Calculated properties

[GGA-PBEsol] Mg3S3SeZn (Amm2, orthorhombic): max. Γ phonon freq. (computed cell) = 344.5 cm^-1
[SevenNet-0+D3(BJ) (machine-learned potential)] I2SSb2Se (Pmn21, orthorhombic): max. Γ phonon freq. (computed cell) = 251.8 cm^-1
[PET-MAD-S 1.6 (machine-learned potential)] Ge2BiSbTe2Se3 (Cm): max. Γ phonon freq. (computed cell) = 195.8 cm^-1
[LDA] AlBN2, 2D sheet: max. Γ phonon freq. (computed cell) = 1298 cm^-1
[PET-OMat-S+D3(BJ) (machine-learned potential)] ordered InSb0.25As0.75 (P-43m, cubic): max. Γ phonon freq. (computed cell) = 202.3 cm^-1, formation energy referenced to the F-43m phases of InSb and InAs = 13.66 meV/atom
[PET-MAD-S 1.6 (machine-learned potential)] ordered ZnTe0.5Se0.5 (P-4m2, tetragonal): max. Γ phonon freq. (computed cell) = 201.7 cm^-1
[SevenNet-l3i5 (machine-learned potential)] AlInN5Y3 (Imm2, orthorhombic): max. Γ phonon freq. (computed cell) = 624.1 cm^-1
[GGA-PBEsol] Hg2SeS (P-4m2): max. Γ phonon freq. (computed cell) = 254.1 cm^-1, formation energy referenced to the F-43m phases of HgS and HgSe = 4.963 meV/atom
[PET-MAD-S 1.6+D3(BJ) (machine-learned potential)] ordered AlAs0.5P0.5 (P-4m2, tetragonal): max. Γ phonon freq. (computed cell) = 416.9 cm^-1, formation energy referenced to the F-43m phases of AlP and AlAs = 7.259 meV/atom
[MACE-MPA-0 (machine-learned potential)] ordered Ba0.5Sr0.5Sb3 (P4/mmm, tetragonal): max. Γ phonon freq. (computed cell) = 112.9 cm^-1
[GGA-PBEsol] ordered Sn0.75Si0.25 (P-4m2, tetragonal): max. Γ phonon freq. (computed cell) = 307.2 cm^-1, ΔH_mix from the Fd-3m end members Si and Sn = 124.3 meV/atom
[GGA-PBEsol] LiS (P63/mmc, hexagonal): max. Γ phonon freq. (computed cell) = 453.6 cm^-1
[PET-OMat-S (machine-learned potential)] MoO3 (P4/nmm): max. Γ phonon freq. (computed cell) = 934.6 cm^-1
[LDA] AlGaIn2Sb4 (Pm, monoclinic): max. Γ phonon freq. (computed cell) = 307.5 cm^-1, formation energy referenced to the Pmn21 phases of InGaSb2 and InAlSb2 = 1.127 meV/atom
[SevenNet-l3i5 (machine-learned potential)] Co6Fe4NiPt (Fmm2, orthorhombic): max. Γ phonon freq. (computed cell) = 295.6 cm^-1
[GGA-PBEsol] O8Si3Ti (Immm, orthorhombic): max. Γ phonon freq. (computed cell) = 913.8 cm^-1, formation energy referenced to the P42/mnm phases of TiO2 and SiO2 = 67.36 meV/atom
[GGA-PBE] ordered Si0.875Ge0.125 (P-43m, cubic): max. Γ phonon freq. (computed cell) = 494.9 cm^-1
[LDA] STe2Zr3 (R32, rhombohedral): max. Γ phonon freq. (computed cell) = 262.7 cm^-1
[GGA-PBE] Si3Ge (P-4m2): max. Γ phonon freq. (computed cell) = 478.0 cm^-1, ΔH_mix from the Fd-3m end members Si and Ge = 17.95 meV/atom
[PET-MAD-S 1.6 (machine-learned potential)] YAlSc2In2N6 (C2): max. Γ phonon freq. (computed cell) = 650.5 cm^-1, formation energy referenced to the Imm2 phases of YScInN3 and AlScInN3 = 19.06 meV/atom
[LDA] Br2CdCsI (P4/mmm, tetragonal): max. Γ phonon freq. (computed cell) = 172.0 cm^-1
[r²SCAN+rVV10] CsRbK2Nb4O12 (I4/mmm): max. Γ phonon freq. (computed cell) = 816.5 cm^-1
[GGA-PBEsol] ordered Al0.75Ga0.25Sb (P-43m, cubic): max. Γ phonon freq. (computed cell) = 327.8 cm^-1, formation energy referenced to the F-43m phases of GaSb and AlSb = 3.070 meV/atom
[GGA-PBE] CuAu-I-type GaAs0.5Sb0.5: max. Γ phonon freq. (computed cell) = 228.7 cm^-1
[PET-MAD-S 1.6 (machine-learned potential)] AsMg3P4Sb (P-43m, cubic): max. Γ phonon freq. (computed cell) = 334.6 cm^-1
[SevenNet-0 (machine-learned potential)] Al2Bi3LaO12Sc2 (P-4, tetragonal): max. Γ phonon freq. (computed cell) = 707.5 cm^-1
[GGA-PBEsol] CaO6SrTi2 (I-42m, tetragonal): max. Γ phonon freq. (computed cell) = 814.6 cm^-1
[PBE+D3(BJ)] ordered Mg0.25Cd0.75O (P-43m, cubic): max. Γ phonon freq. (computed cell) = 496.8 cm^-1, formation energy referenced to the F-43m phases of CdO and MgO = 4.521 meV/atom
[PET-MAD-S 1.6 (machine-learned potential)] SiTlY3 (Pm-3m, cubic): max. Γ phonon freq. (computed cell) = 379.0 cm^-1
[GGA-PBEsol] Ca4GeO2SnSr2 (Cmmm, orthorhombic): max. Γ phonon freq. (computed cell) = 381.8 cm^-1, formation energy referenced to the P4/mmm phases of Sr6SnGeO2 and Ca6SnGeO2 = 21.43 meV/atom
[MACE-MPA-0 (machine-learned potential)] NbO8TaV2 (Pmm2, orthorhombic): max. Γ phonon freq. (computed cell) = 941.7 cm^-1, formation energy referenced to the Pmma phases of VNbO4 and VTaO4 = -3.799 meV/atom
[r²SCAN] O6Si2Ti (C2, monoclinic): max. Γ phonon freq. (computed cell) = 1109 cm^-1, formation energy referenced to the P3121 phases of SiO2 and TiO2 = 6.663 meV/atom